{"compound": "Zn2CdMgS4", "space_group": "R3m", "method": "r²SCAN", "remark": "without LO-TO splitting", "highest optical phonon frequency at Γ [1/cm]": 388}